Simulation summary

Within DFT-HSE06, a magnesium substitutional on zirconium in zirconium dioxide [P42/nmc] (remark: this charge state isn't settled) is found to have a shortest Mg–O separation, defect charge +2 of 1.92 Å and a displacement of Mg from the lattice site in charge state +2 of 0.57 Å.